| compound | method | theoretical band gap [eV] | expt. |
|---|---|---|---|
| D03 Fe3Si | r2SCAN meta-GGA | 0.00 | band gap = 0 eV (metallic, no gap) |